Calculations on the reaction C2H5S* → C2H5* + S* at a full inhibitor layer of ethanethiol (bound by EtSH → C2H5S* + ½ H2; 5.9 per nm²) on clean Mo(110) surface (A = 1.54 nm² per cell) with rev-vdW-DF2//r2SCAN+rVV10 (remark: r2SCAN+rVV10 missed its lab check on layers' densities and losses; the products may lie far above their lowest places) yield a ΔE_r (products adsorbed on the surface) of 0.17 eV. Calculations on a Cl atom (bonded to Hf, and to Ru of the surface; one of 2 alike) of intact adsorbed HfCp2Cl2 on Ru(0001), with a quarter layer of O in hcp hollows (2×2) (coverage 0.99 per nm²) with r2SCAN ΔSCF on r2SCAN+rVV10 geometries (remark: not checked against measurements) yield a core-level Cl 2p3/2 binding-energy shift (relative to Cl bonded to Hf in gaseous HfCp2Cl2, after adding the adsorbate-free surface's work function) of -0.61 eV, an initial-state part of the Cl 2p3/2 shift (relative to Cl bonded to Hf in gaseous HfCp2Cl2, after adding the adsorbate-free surface's work function) of 1.72 eV and a final-state (screening) part of the Cl 2p3/2 shift (relative to Cl bonded to Hf in gaseous HfCp2Cl2, after adding the adsorbate-free surface's work function) of -2.33 eV. With hybrid DFT (HSE06), we obtain for substitutional N at the O site in a-InGaZnO with In:Ga:Zn = 1:4:1 (O site, originally CN = 3 with r(O–Ga) = 1.81, 1.87 Å and r(O–Zn) = 1.94 Å, E_C − E_F = 0, w.r.t. ½N2 and ½O2) (remark: a learned potential made the glass; not checked against measurements, and a related check on crystals missed; one site in one model) a formation energy in charge state +1 of 5.92 eV and a formation energy in charge state -1 of 3.64 eV. With scalar-relativistic r2SCAN, we obtain for a single gas-phase pair of neutral Mg and Pd atoms (lowest electronic state obtained, classical binary collision, repulsive part of the potential only, magnesium on palladium at rest, incident energy in the lab frame) (remark: not checked against measurements) a nuclear stopping cross-section S_n(E) at E = 123 eV of 132 eV Å², a nuclear stopping cross-section S_n(E) at E = 369 eV of 237 eV Å², a nuclear stopping cross-section S_n(E) at E = 1228 eV of 392 eV Å² and a nuclear stopping cross-section S_n(E) at E = 3685 eV of 560 eV Å². With RPBE ΔSCF on r2SCAN+rVV10 geometries, we obtain for an I atom (bonded to 3 Co of the surface) of reacted EtI (split into C2H5 (on Co) and I (on Co)) on bare Co(0001) (coverage 1.19 per nm²) (remark: its lab check passed, but had no case like this; other products may be lower) an I 3d5/2 core-level binding energy relative to E_F (calibrated against one experimental peak) of 619.71 eV. With scalar-relativistic CCSD(T), we obtain for a single gas-phase pair of neutral N and Sb atoms (lowest-energy state found, zero impact parameter, as a function of c.m. collision energy) (remark: not checked against measurements) a minimum approach distance at an energy of 1 eV of 1.476 Å, a minimum approach distance at an energy of 3 eV of 1.426 Å, a minimum approach distance at an energy of 10 eV of 1.312 Å, a minimum approach distance at an energy of 30 eV of 1.146 Å, a minimum approach distance at an energy of 100 eV of 0.899 Å and a minimum approach distance at an energy of 300 eV of 0.666 Å. With ωB97X-D3(BJ), we obtain for gaseous P2H4 (name: diphosphane) a sum of Hirshfeld atomic charges within each PH2 group of 0.00 e. With DFT (r2SCAN), we obtain for wz-AlN:Zn,Si with 25% Zn and 25% Si as percentages of all cation sites (cell and ions relaxed to zero stress, single Al24Zn12Si12N48 SQS cell) (remark: not checked against measurements) an a-axis lattice constant of 3.100 Å and a c-axis lattice constant of 5.012 Å. With ωB97M-V//ωB97X-D3(BJ), we obtain for the gas-phase dissociative ionization e⁻ + BCl3(thf) → BCl2(thf)⁺ + Cl + 2 e⁻ (thf: tetrahydrofuran) (remark: not checked against measurements) a thermodynamic threshold (T = 0 K) of 9.84 eV. Calculations on a free-standing (112) film of 8 cation layers cut from tetragonal (P42/nmc) HfO2 (indexed on a 3.6 × 3.6 × 5.2 Å cell, with 3 NH3 taken up on each face per 36 Å² cell) with r2SCAN+rVV10 (remark: not checked against measurements; the film left that phase as it relaxed, and what it became depends on the search) yield a cation interlayer distance d_1,2, counted from the surface and averaged over the two sides of the slab of 1.484 Å, a cation interlayer distance d_2,3, counted from the surface and averaged over the two sides of the slab of 2.095 Å, a cation interlayer distance d_3,4, counted from the surface and averaged over the two sides of the slab of 1.550 Å and a cation interlayer distance d_4,5, counted from the surface and averaged over the two sides of the slab of 2.065 Å. Calculations on the reaction O-H* + AlCl3 → O-AlCl2* + HCl (first ligand exchange) on Ge(100)-(2×1), with one OH and one H on each dimer, and every OH on the same side of the row (1.28 nm² cell) with r2SCAN+rVV10 yield a ZPE shift of the forward reaction barrier, from the adsorbed state of -0.12 eV, a zero-point energy correction to the transition-state energy relative to the separated reactants of -0.06 eV, a change in the pre-reaction adsorption energy on including ZPE of 0.06 eV and a difference in zero-point energy between the separated products and the separated reactants (products minus reactants) of -0.07 eV. With DFT (r2SCAN), we obtain for rock salt GaN with Hf on 12.5% of the cation sites and compensating vacancies on 4.17% of the cation sites (stress-free, one quasi-random Ga40Hf6N48 cell) (remark: not checked against measurements) an a-axis lattice constant of 4.283 Å. Calculations on the bond-breaking step CH3C(O)O* → CH2C(O)O* + H* on oxygen-precovered iridium (111), 9.7 O nm⁻² (in-plane cell area 1.03 nm²) with rev-vdW-DF2 (remark: not checked against measurements; the layer rearranges into a higher form than its reference, and a lower one may exist; the search may have missed a lower arrangement of the layer) yield a reaction energy with each species adsorbed separately of 1.27 eV. Calculations on a Ga atom (bonded to 5 O; 3.89 Å from the defect) at an O vacancy (charge 0; the missing O was bonded to 2 In and 2 Zn; nearest metals In at 1.7 Å, Zn at 1.9 Å, In at 2.1 Å, Zn at 2.1 Å and Ga at 3.4 Å) in a-InGaZnO4 at a low density of 5.24 g/cm³ with HSE06 on r2SCAN geometries (remark: such values missed their lab check; a learned potential made the glass) yield a ⁷¹Ga quadrupole coupling constant (C_Q) of -17.0 MHz. Calculations on H⁻ formation from gaseous InH2F by electron-induced ion-pair dissociation, leaving InHF⁺ with B2GP-PLYP-D3(BJ)//ωB97X-D3(BJ) (remark: not checked against measurements) yield a thermodynamic threshold (T = 0 K) of 10.03 eV. Calculations on the reaction CH3C(CH2)CH3* → CH3C(CH2)CH2* + H* on Ru/Si-terminated CsCl-type RuSi(110) with optB88-vdW//rev-vdW-DF2 (remark: the same calculation in rev-vdW-DF2 missed its lab check) yield an intrinsic activation energy of the surface step, from the adsorbed reactant of 0.94 eV and an apparent activation energy relative to the gas-phase reactant of 0.12 eV. With ωB97X-D3(BJ), we obtain for gaseous HfCl(NH3)⁻ (triplet, anion of: amminechlorohafnium) (remark: a ground state's spin is unsure; more diffuse functions might bind the anion more) a zero-point vibrational energy of 0.981 eV, a min. harmonic vib. freq. of 18 1/cm and a highest harmonic frequency ω_max of 3300 1/cm. Calculations on LiLaSn2 (space group Cmcm) (r2SCAN-relaxed structure, c < a < b) with HSE06 + Boltzmann transport with a constant relaxation time (remark: the same calculation in r2SCAN missed its lab check on Hall coefficients for a constant mean free path; so anisotropic that a polycrystal's value can lie far from the mean) yield a 295 K ordinary Hall coeff. (low field, B along a, − for electrons, + for holes) of -20.7 ×10⁻¹⁰ m³/C, an ordinary Hall effect (OHE) coefficient in a weak b-axis magnetic field at 295 K (negative for electrons) of 3.25 ×10⁻¹⁰ m³/C, a R_H (ordinary, B → 0, B ∥ c, T = 295 K, negative if electron-like) of -17.0 ×10⁻¹⁰ m³/C and an orientation-averaged normal Hall coefficient at 295 K (low field, negative for n-type conduction) of -11.5 ×10⁻¹⁰ m³/C. Calculations on Ga on Hf's site in HfZrO4 (space group Pc) (net spin 1 μB at charge -2 and 0 μB at charge -3) with DFT (r2SCAN) (remark: one charge is never the lowest (negative U); the same atoms are lower as another defect; the host also self-traps holes; such barriers missed their lab check, and real ones can be far lower) yield a classical hole-capture energy barrier from the crossing of the configuration-coordinate curves, initial charge -3 of 1.80 eV. Calculations on the reaction SiH2I2 → SiH2I* + I* at a full inhibitor layer of butanethiol (bound by BuSH → C4H9S* + ½ H2; 6.1 per nm²), less one molecule per cell, on clean Cu(111) surface (1.48 nm² surface unit cell, gas-phase pressure of 10 Pa) with transition-state theory on optB88-vdW//r2SCAN+rVV10 (remark: not checked against measurements; with estimated vibrations) yield a log10 of the forward turnover frequency in s⁻¹ at 400 °C, neglecting the reverse reaction of 2.6. Calculations on a Zn atom (bonded to 4 O; 3.94 Å from the defect) at an O vacancy (charge 0; the missing O was bonded to 2 Ga and 2 Zn; nearest metals Ga at 1.4 Å, Ga at 1.6 Å, Zn at 2.1 Å, Zn at 2.6 Å and Ga at 3.4 Å) in amorphous gallium zinc oxide with an atomic Ga:Zn ratio of 2:1 with HSE06 on r2SCAN geometries (remark: such values missed their lab check; a learned potential made the glass) yield a nuclear quadrupole coupling constant C_Q of ⁶⁷Zn of 9.1 MHz. Calculations on the gas-phase silylation Rh(cod)Cp + SiH4 → Rh(SiH3)(cod) + CpH (cod: 1,5-cyclooctadiene) with transition-state theory with Eckart tunneling on PW6B95-D3(BJ)//ωB97X-D3(BJ) (remark: not checked against measurements; one step's saddle wasn't found in DFT) yield a log10 k at 100 °C (high-pressure limit, k in cm³ molecule⁻¹ s⁻¹) of -32.6, a log10 k at 200 °C (high-pressure limit, k in cm³ molecule⁻¹ s⁻¹) of -28.4, a log10 k at 300 °C (high-pressure limit, k in cm³ molecule⁻¹ s⁻¹) of -25.7 and a log10 k at 400 °C (high-pressure limit, k in cm³ molecule⁻¹ s⁻¹) of -23.7. With RPBE, we obtain for the Ni vacancy on Ni-terminated δ-Ni2Si(100) (ideal cut, lowest-energy termination) (remark: the same calculation in r2SCAN missed its lab check on pure metals' adatoms; a lower path may exist) a migration energy perpendicular to [010] of 1.75 eV and an effective diffusion barrier across [010], formation energy plus migration barrier, stoichiometric crystal at 300 °C of 1.92 eV. Calculations on the reactant complex of the gas-phase oxidative addition MoCp(CO)(NO) + CH3CH2I → Mo(C2H5)CpI(CO)(NO) (spin singlet) with PW6B95-D3(BJ)//ωB97X-D3(BJ) (ωB97X-V for some structures) (remark: not checked against measurements) yield an enthalpy at 298 K with respect to the infinitely separated reactants of -121.9 kJ mol⁻¹.